Simulation summary

hydroxylated monoclinic HfO2(-111), with 2.3 terminal OH and 2.3 bridging OH per nm², Hf atom (bonded to 12 C) of intact adsorbed HfCp2Me2, coverage 0.76 per nm²
functional: r²SCAN ΔSCF on r²SCAN+rVV10 geometries
remark: not checked against measurements; less sure for a transition metal in a compound
core-level Hf 4f7/2 binding-energy shift (relative to Hf bonded to 12 C in gaseous HfCp2Me2): 0.05 eV
initial-state part of the Hf 4f7/2 shift (relative to Hf bonded to 12 C in gaseous HfCp2Me2): 1.00 eV
final-state (screening) part of the Hf 4f7/2 shift (relative to Hf bonded to 12 C in gaseous HfCp2Me2): -0.95 eV

Mo (molybdenum) (Im-3m), solute element Pb at the (110)-oriented free surface, (5 4 -1) vicinal without reconstruction, 11.5 Å wide terraces separated by steps running along [1-11], Pb–Pb spacing 8.1 Å parallel to the steps, with respect to Pb replacing an outermost-layer Mo atom midway between steps
functional: RPBE on rescaled PBEsol geometries
remark: not checked against measurements
site energy of the solute embedded in the step edge in place of one molybdenum atom: -0.30 eV
site energy of the solute adsorbed at the step, with a bulk reservoir for the extra molybdenum atom: -0.33 eV
energy of the terrace adatom site, with the extra Mo atom at its bulk chemical potential: 0.25 eV

orthorhombic antimony selenide (Pnma), Ta dopant on a Sb site, substitutional on Wyckoff letter c (multiplicity 4), selenium coordination number 5, mean neighbour distance 2.84 Å
functional: HSE06
remark: spin-orbit coupling matters here, and is left out; less sure for a partly filled d or f shell
(2+/1+) defect level above the top of the valence band: 1.05 eV
(2+/1+) defect level below the bottom of the conduction band: 0.40 eV

amorphous In-Ga-Zn oxide (In:Ga:Zn = 5:1:3), In atom (neighbours O at 2.06, 2.11, 2.24, 2.26 and 2.44 Å; H at 1.86 Å; nearest metal Zn at 3.13 Å; 1.86 Å from the defect) at an O vacancy holding two H (charge +2; as one H on metal and a hydroxyl; the missing O was bonded to 2 In and 2 Zn; nearest metals In at 1.9 Å, Zn at 2.1 Å, Zn at 2.2 Å, In at 2.6 Å and Zn at 3.7 Å)
functional: HSE06 on r²SCAN geometries
remark: such values missed their lab check, which had only other elements; a learned potential made the glass
¹¹⁵In NQCC (C_Q): 298 MHz
ηQ: 0.85

diamond (carbon), substitutional Zn, 1×10^20 uncharged defects per cm³, each with 2 unpaired electrons
functional: PBEsol (partly with r²SCAN force constants) + T-matrix and Boltzmann transport
remark: the same calculation in r2SCAN missed its lab check; leaves out scattering by the defect's spin or reorientation; rough, as its spin state depends on the k-points
phonon thermal conductivity at 300 K with mean free paths limited to 20 nm by boundary scattering: 60.0 W/(m K)
phonon thermal conductivity at 300 K with mean free paths limited to 100 nm by boundary scattering: 144 W/(m K)
phonon thermal conductivity at 300 K with mean free paths limited to 1000 nm by boundary scattering: 227 W/(m K)

bixbyite-phase In2O3(111) after hydroxylation, with 3.4 OH/nm² in bridging positions, C atom (bonded to H and 2 O, and to O of the surface) of intact adsorbed HCOOH, at a coverage of 0.56/nm²
functional: HSE06 ΔSCF on r²SCAN+rVV10 geometries
remark: not checked against measurements; at best metastable, as a reacted form is lower
C 1s binding energy shift vs. gaseous HCOOH (reference C bonded to H and 2 O): -2.92 eV

ordered Mg0.25Zn0.75Se (P-43m), Al dopant on a Zn site, alloy with ordered site occupancies
functional: r²SCAN
aluminum Bader net charge at a total defect charge of +1: 2.25 e

step CH3CH2I* → CH3CHI* + H* on hfac-precovered Ir(111) (1.9 hfac/nm²), 1.61 nm² cell, hfac: hexafluoroacetylacetonate
functional: harmonic transition-state theory on optB88-vdW//rev-vdW-DF2
remark: the same calculation in rev-vdW-DF2 missed its lab check on clean surfaces' barriers; any barrier to entering the layer is left out
log₁₀ of the reaction probability per gas-surface collision at 300 °C, without blocking by the layer: -0.2

amorphous In-Ga oxide (In:Ga = 1:1), O atom (bonded to 3 In and 1 Ga at 1.88 to 2.36 Å) (the lower in coupling of 2 such), defect-free, quenched sample 7
functional: r²SCAN
remark: such values missed their lab check; a learned potential made the glass
electric quadrupole coupling constant C_Q of the O-17 nucleus: -2.29 MHz
ηQ: 0.79

Si3Ge:Al (P-4m2, [Al] = 1.9×10²⁰ cm⁻³, 0.521% of Si sites), ordered alloy host, neutral periodic dopants, site surrounded by 2 Si and 2 Ge, undoped r2SCAN lattice kept, Wyckoff site symmetry mm2, no SOC
functional: LAK on r²SCAN geometries
remark: not checked against measurements; another form is close in energy, and other methods may prefer it
hole Fermi energy measured down from the top of the valence band: 0.104 eV
energy difference between the conduction band edge and the Fermi level (Ec − EF): 0.998 eV

GaAs (gallium arsenide), B-H pair (B_Ga–H_i), charge -1, C3v symmetry, local vibrational mode: the 3rd highest of 4, 2-fold degenerate
functional: PBEsol at r²SCAN's lattice
ω_harm (64-site cell, 1 k-point): 539 cm^-1

hexagonal lanthanum oxide, N-H pair (N_O–H_i), charge +1, spin 1/2, on the O site with 6 La at a mean 2.73 Å, about C1 symmetry, nucleus: La with 6 O at 2.31 to 2.79 Å and 1 N at 2.80 Å, 2.8 Å from the atom with the most spin
functional: DD-PBE0 on HSE06 geometries
remark: this charge is never the stable one
local spin population from Voronoi analysis: 0.007 electrons

first-order saddle point in the aqueous H3O⁺ acid hydrolysis of the Ge-Si bond of the GeH(SiH3)(OH)-SiH3 cluster modelling SiGe, 3 further explicit waters, etchant at 1 mol/L, direct path with no adduct; at this point: Ge-O forms, Ge-Si breaks and H transfer
functional: ωB97M-V/SMD//B3LYP-D4
remark: a structure keeps a stray imaginary mode
Wiberg bond order (WBO) of the germanium–silicon bond to the leaving group: 0.14
IAO partial charge of the central Ge: 0.94 e
IAO charge on the leaving Si: -0.14 e
WBI(Ge–O, forming): 0.62

amorphous phase of In-Ga-Zn-O with 1:1:2 cation stoichiometry, O atom (bonded to 2 Ga and 1 Zn; 1.82 Å from the defect) at interstitial H (charge -1; as a hydroxyl; nearest metals Zn at 2.5 Å, Ga at 2.5 Å, Zn at 2.6 Å, Ga at 2.7 Å and Zn at 2.8 Å)
functional: LAK on r²SCAN geometries
remark: such values missed their lab check; a learned potential made the glass; metals trap two of the electrons, and in HSE06 such forms are almost never as stable as charge +1; includes a lasting rearrangement of the glass
electric quadrupole coupling constant C_Q of the O-17 nucleus: 4.59 MHz

hydrogen-terminated silicon (100)-(2×1) with one hydrogen atom at each end of every dimer, band of the Si-Si stretch of Si bonded to C, two Cl and Si (mixed with the symmetric Si-Cl stretch of Cl bonded to Si; motion of the slab's own bonds; one mode per cell) at the reacting site after the step Si-H* + Si(nPr)Cl3 → Si-Si(nPr)Cl2* + HCl, simulation cell of 1.2 nm²
functional: rev-vdW-DF2
remark: not checked against measurements; the product may have lower forms
IIR per cell (E ⊥ surface): 0.6 km/mol

amorphous phase of In-Ga-Zn-O with 5:1:6 cation stoichiometry, Ga atom (bonded to 4 O; 3.09 Å from the defect) at interstitial H (charge -1; as H on metal; nearest metals Zn at 1.6 Å, In at 2.6 Å, Zn at 2.7 Å, Ga at 3.1 Å and Zn at 3.1 Å)
functional: LAK on r²SCAN geometries
remark: such values missed their lab check; a learned potential made the glass; usually not the lowest form at this charge; includes a lasting rearrangement of the glass
NQCC C_Q for Ga-71: 6.4 MHz

m-zirconia, Ti dopant on a Zr site, charge -1, spin 1/2, about C1 symmetry, nucleus: Zr with 7 O at 2.06 to 2.29 Å, 3.43 Å from the atom with the most spin
functional: DD-PBE0 on HSE06 geometries
remark: hardly checked against measurements for such a metal; the isotropic part lacks core polarization
⁹¹Zr anisotropic hyperfine coupling constant b (A∥ = a + 2b): -0.29 MHz

Al/Co-terminated CoAl(110) precovered with 7.7 Al(CH3) per nm², with a further Al(CH3) adsorbed, A = 0.91 nm²
functional: RPBE//rev-vdW-DF2
remark: the same calculation in rev-vdW-DF2 missed its lab check on clean surfaces
formation energy (reference species: Al(s), CH4(g), H2(g)): 0.91 eV
adsorption energy penalty vs. the clean surface (positive = weaker binding): 1.54 eV

Pt (platinum) (Fm-3m), free-standing (111) nanofilm (thickness 1.13 nm), 5 layers of atoms, upper face decorated with ordered hydrogen adatoms at an areal density of 7.5 nm⁻²
functional: PBEsol
N(EF) per atom of the conductor: 2.46 states/(eV atom)

clean 2×2-reconstructed AlN(0001) with aluminum adatoms, reaction AsH3(g) → AsH2* + H* (dissociative adsorption; AsH2 goes to the Al rest atom and H to the Al adatom) at an adatom and the nearest rest atom (bare Al and bare Al), simulation cell of area 1.00 nm²
functional: r²SCAN+rVV10
remark: one fragment hasn't reached its own site; other bonds change too
zero-point energy correction to ΔE_rxn (separated reactants → product): 0.06 eV

Co (cobalt) (P63/mmc), [1-210] step (for a miscut toward (10-10)) on the (10-11) surface, monolayer-high step on the unreconstructed (40-43) vicinal surface, 17.0 Å wide terraces with closely spaced top two planes, PBEsol minimum-energy edge termination with 8-fold coordinated Co as its least coordinated atom
functional: LDA on rescaled PBEsol geometries
remark: such dipoles came out smaller than the few measured ones
dipole moment per step-edge period μ_step (positive for a work function decrease): 0.034 D

β-Ga2O3 (010) surface without adsorbates, C atom (in C4F5; bonded to F and C, and to O of the surface) of reacted hexafluorobutadiene (split into F (on Ga) and C4F5 (on Ga and O)), at a coverage of 0.73/nm²
functional: r²SCAN ΔSCF on r²SCAN+rVV10 geometries
remark: not checked against measurements; the surface is metastable, as it has a lower form; other products may be lower
C 1s chemical shift in the initial-state approximation, referenced to carbon bonded to 2 F and one C in the free C4F6 molecule: 0.73 eV

amorphous In-Zn-O with In:Zn = 1:5, In atom (bonded to 5 O; to 6 O without the defect; 3.99 Å from the defect) at an O vacancy holding one H (charge +1; as H on metal; the missing O was bonded to 4 Zn; nearest metals Zn at 1.9 Å, Zn at 1.9 Å, Zn at 2.1 Å, Zn at 2.6 Å and Zn at 3.2 Å)
functional: LAK on r²SCAN geometries
remark: such values missed their lab check, which had only other elements; a learned potential made the glass
¹¹⁵In NQCC (C_Q): -198 MHz

NbSi2 (niobium disilicide) (P6222), interstitial Rh
functional: r²SCAN
remark: not checked against measurements
dissolution energy of Rh, referenced to bulk Rh: 1.86 eV